DFT results

HSE run on antiferrodistortive TiSrO3, Tc incorporated on the Ti sublattice, charge +2, spin 1/2, about C1 symmetry, nucleus: Sr with 12 O at 2.65 to 2.87 Å, 3.42 Å from the atom with the most spin (remark: some of the distortion may be the host's own; the isotropic part lacks core polarization) finished: principal ⁸⁷Sr hyperfine value (smallest in size) = -0.49 MHz, principal ⁸⁷Sr hyperfine value (middle in size) = -0.54 MHz, principal ⁸⁷Sr hyperfine value (largest in size) = -1.00 MHz